Simulation summary

TaW$_{4}$Ir$_{5}$ (P4/mmm) by PET-OMat-S (machine-learned potential) => elastic modulus C$_{44}$ 189.8 GPa, Poisson's ratio (Hill) 0.275, longitudinal sound velocity v$_{l}$ (polycrystalline) 5.103 km/s, polycrystalline shear wave velocity 2.842 km/s, Debye temperature (elastic) 379.0 K
LaAlPbGe (P3m1) by LDA (VWN) => density of states within about 0.4 eV of the Fermi energy 0.487 states/eV per atom
Hf$_{2}$Ni$_{3}$ (Cmce) by r2SCAN => formation energy -0.40 eV atom⁻¹
Y3ScPt12 (P4/mmm), Ca substituting for Y (site 2 of 2), 1 in 6 by MACE-MPA-0 (machine-learned potential) => substitutional energy 1.61 eV
BaNiSn (P2$_{1}$3) by r2SCAN => density of states within about 0.4 eV of the Fermi energy 0.411 states/eV per atom
LiCl (F-43m), neutral Cl vacancy, 54-atom cell, Cl-rich by r²SCAN+D3(BJ) => ΔE$_{f}$ 5.22 eV
Mn$_{6}$Fe$_{6}$Co$_{2}$Ni (Cm) by MEAM (force field) => polycrystalline shear wave velocity 2.535 km/s, Debye temperature (elastic) 372.6 K
Ti$_{3}$RuZn$_{2}$ (P4/mmm), (110) face, 10.9 Å thick layer by HISS (remark: doubtful: it includes the strain energy of another functional's geometry) => surface formation energy 2.29 J/m2
ScPdGa (P-6m2), (11-20) face, 8.7 Å thick layer by HSE06 => calculated band gap E$_{g}$ 0.00 eV
LaZnAsN (R3m) by PBEsol (remark: without LO-TO splitting) => highest-frequency Γ mode without LO–TO splitting 520 cm-1
HfGe$_{2}$ (Cmcm), (110) face, 14.7 Å thick layer by r2SCAN => mean nearest-neighbor separation 2.634 Å, slab thickness d between the centres of the outermost atoms 13.16 Å, closest atom–atom distance 2.549 Å
AuI (C2/m), sheet, 4 layers by rVV10 => energy of cleavage 0.28 J/m2